First-principles data

HSE06 gives N on O's site near the interface of amorphous HfO2 on amorphous SiO2 (1.3 Å into the amorphous HfO2 from interface 1, at a site bonded to 3 Hf) (remark: one site in one model; a metastable level; a nearby site is lower; a lower state of another sort isn't counted; includes a wider rearrangement of the stack; not converged with the cell's size; an unsure charge correction; this method missed its lab check; includes rebonding) an energy of the vertical +5 → +4 charge transition level measured from the valence band edge of amorphous HfO2 of 3.48 eV, an E(q = +4, geometry of q = +5) − E(q = +4, relaxed geometry) of 1.51 eV, an energy of the vertical +4 → +5 charge transition level measured from the valence band edge of amorphous HfO2 of -0.03 eV, an E(q = +5, geometry of q = +4) − E(q = +5, relaxed geometry) of 1.99 eV and a configuration-coordinate difference ΔQ between the +5 and +4 charge states of 13.9 amu^½ Å.